Computed values

Mg₅CrSi₆O₁₈ [Ima2], two widely spaced dopants by r2SCAN+rVV10 => total spin magnetic moment of the cell 8 Bohr magnetons, maximum atom-resolved spin moment 3.302 Bohr magnetons
Hf2Co12P7 [P-6], neutral Co vacancy (site 4 of 4), 42-atom cell, from the pure elements by GGA-PBEsol => E_form 0.67 eV
NaBC [P6₃/mmc], (11-20) surface plane, 8.4-Å-thick slab by optB88-vdW => E_vac − E_CBM 1.63 eV
Hf₃Ga₃Al₄Tl₂ [F222] by DFT-LDA => D(E) averaged from about 0.4 eV below to about 0.4 eV above E_F 0.296 states/eV per atom